Computed values

crystal  space group  system  method  remark  result  lab value
rhombohedral ordered ZnIn0.5Al1.5O4  R-3m, rhombohedral  -  PBE+D3(BJ)  -  hole conductivity effective mass (directional harmonic mean) 1.765 m_0  -
MnO  R-3m  -1% biaxial strain in the (0001) plane  DFT-r2SCAN  -  hole conductivity effective mass (directional harmonic mean) 0.831 m_0; max. atomic spin moment ms 4.421 Bohr magnetons  unstrained MnO (NaCl type, rhombohedrally distorted, R-3m): ordered moment = 4.7 μB (for Mn)
In2YAlN4  Cm  -  LAK  -  hole conductivity effective mass (directional harmonic mean) 1.456 m_0  -
monoclinic CsH2SbO4  P21, monoclinic  -  DFT-PBE  doubtful  hole conductivity effective mass (directional harmonic mean) 8.139 m_0  -
h-tungsten trioxide  P6/mmm, hexagonal  -  DFT (LDA)  -  hole conductivity effective mass (directional harmonic mean) 1.855 m_0  -
monoclinic ordered Mg0.5Zn0.5SiO3  C2/c, monoclinic  -  DFT-PBEsol  -  hole conductivity effective mass (directional harmonic mean) 2.474 m_0  -
orthorhombic Zn2MgO3  Cmc21, orthorhombic  (001) in-plane biaxial strain of +1.5%  PBE+D3(BJ)  doubtful  hole conductivity effective mass (directional harmonic mean) 0.775 m_0  -
cubic PbCs2F6  Fm-3m, cubic  at 0.5 GPa  DFT-PBE  doubtful  hole conductivity effective mass (directional harmonic mean) 8.968 m_0  -
trigonal BAl2NP2  P3m1, trigonal  -  MS2  doubtful: the gap is so narrow that the bands may be inverted  hole conductivity effective mass (directional harmonic mean) 0.394 m_0  -
rhombohedral ordered Ga0.4In0.2Al0.4N  R3m, rhombohedral  -  DFT-PBEsol  doubtful  hole conductivity effective mass (directional harmonic mean) 0.814 m_0  -
rhombohedral ordered Ge0.75Si0.25O2  R-3, rhombohedral  [1-100] axis strained uniaxially by -0.8%  PBE+D3(BJ)  -  hole conductivity effective mass (directional harmonic mean) 0.935 m_0  -
cubic silicon nitride  -  (001) in-plane biaxial strain of +2.4%  DFT-PBEsol  doubtful  hole conductivity effective mass (directional harmonic mean) 0.796 m_0; strain energy per atom 16.25 meV per atom  -